compound, symmetry, case, measured, theory, remark, result
AlZr3N2, P63/mmc, -, -, r2SCAN, -, electron mean free path–resistivity product λρ_0 24.1 10⁻¹⁶ Ω m²; resistivity–mean free path product along the most favorable axis 21.7 10⁻¹⁶ Ω m²; ρ0λ along the worst transport axis 31.1 10⁻¹⁶ Ω m²; charge-current spin polarization Pj (majority spin positive) 0.00 %
Y3Pt2Ga9, #71, -, -, r2SCAN+rVV10, -, net magnetic moment μ 0.00 μB per atom
PrCrTeO6, #163, -, -, r2SCAN+rVV10, 4f moments left out, net magnetic moment μ 0.00 μB per atom
CaZnSi, #187, -, -, r2SCAN, -, G 42 GPa; E-modulus 102 GPa
Ta3Ru5B2, #127, -, -, PBEsol, -, mass per unit volume 13.62 g/cm3; energy relative to competing phases -44 meV atom⁻¹; DOS(EF) 0.13 per eV per atom
lithium nickel dioxide(001), #12, -, -, r2SCAN+U+rVV10, -, specific surface energy 1.33 J/m²
Ti6N5, #12, -, -, r2SCAN, -, equilibrium crystal shape (ECS) elongation 1; flatness of the Wulff polyhedron 1.043; relative area of the most exposed facet family in the Wulff construction 34 %; mean surface energy of the equilibrium morphology 1.65 J/m²; formation energy E_f of 5 nm NPs -1.669 eV/atom; sphericity of the Wulff shape 0.81
Zn16Hf7OsO32, #12, -, -, r2SCANh, -, calculated Eg 1.98 eV
YRu2SiC, Cmcm, -, -, r2SCAN, -, G 84 GPa; E-modulus 221 GPa
ordered Mg0.5Cd0.5GeP2, #82, lithium on the magnesium site (Li_{Mg}), -, a hydrogen-like model (on r2SCAN's band mass), a hydrogen-like estimate, acceptor ionization energy 0.04 eV; depth of the deepest CTL from the closest band edge 0.04 eV
ErCu3S3, #148, -, -, HSE06, -, ΔHf -1.05 eV/atom
G-phase Sc6Co16Si7, -, -, -, r2SCAN, -, mean atomic volume 12.7 Å^3/atom
Ti2CdN, #194, -, -, r2SCAN, -, G 91 GPa; E-modulus 226 GPa
Sc2CoGa8(112), #123, without spin polarization, -, r2SCAN, -, specific surface energy 1.21 J/m²
BaGaGe, P63/mmc, (10-14) surface, -, r2SCAN, -, specific surface energy 0.52 J/m²
NaGa(SO4)2(001), #12, -, -, band alignment in G0W0 (on r2SCAN's bands), -, ionisation energy of the most stable surface (G₀W₀) 8.24 eV; G0W0 electron affinity -0.19 eV
alacranite (As8S9), P2/c, interstitial S, -, "the study of a defect (r2SCAN+rVV10, against HSE06's band edges)", -, "formation energy of the defect with the Fermi level at mid-gap, under growth conditions that favour it 0.74 eV; midgap interstitial formation energy E_form relative to the elemental phase 0.53 eV"
Mn5Co3, Cmmm, -, -, r2SCAN+rVV10, -, ΔHf -0.17 eV/atom
Sc3Se(121), #62, -, -, r2SCAN, -, work function φ 3.20 eV
SrTi2O5, Cmcm, (113) surface, -, r2SCAN, -, specific surface energy 0.79 J/m²
Al8C5N(10-11), #166, -, -, r2SCAN, perhaps lowered by a distortion, specific surface energy 0.76 J/m²
CuFeIrS4, #74, -, -, r2SCAN, -, bulk modulus B 109 GPa
Cu2ZnSiSeS3, #1, -, -, HSE06, -, calculated Eg 2.68 eV
Co2AlO4, Imma, -, -, r2SCAN, -, ΔHf -2.04 eV/atom
In2TeSe2, #109, -, -, DD-RSH-CAM with spin-orbit coupling, -, calculated energy by which the lowest direct gap exceeds the band gap with the DD-RSH-CAM functional 0.00 eV
La3Ni3Si7(108), #38, without spin polarization, -, r2SCAN, -, specific surface energy 1.36 J/m²
WCr2(105), #139, without spin polarization, -, r2SCAN, -, work function φ 4.39 eV
ZnSb4(NH3)6S7(010), #2, -, -, band alignment in G0W0 (on r2SCAN's bands), -, "ionization energy (G0W0) 6.34 eV; EA (G0W0, most stable surface) 3.41 eV"
UCo2Si2(103), #139, -, -, r2SCAN, "on (103), next to Si and U", r2SCAN energy of H2 fragments coadsorbed on neighboring sites -0.76 eV
BiPdSe, P213, -, density 9.86 g/cm³ (padmaite), r2SCAN, -, mass per unit volume 9.55 g/cm3; energy relative to competing phases -25 meV atom⁻¹; cohesion energy 3.38 eV/atom; DOS(EF) 0.39 per eV per atom
In2TeSe4, #87, -, -, r2SCAN+rVV10, -, G 18 GPa; E-modulus 44 GPa
HfVAs(001), #139, -, -, r2SCAN, "on (001), next to Hf", dissociative adsorption barrier of gas-phase CH4 (r2SCAN) 0.849 eV; activation barrier Ea for CH4(ads) dissociation calculated with the r2SCAN functional 1.04 eV; ETS for CH4 dissociation in r2SCAN 0.85 eV; r2SCAN energy of CH4 fragments coadsorbed on neighboring sites -0.25 eV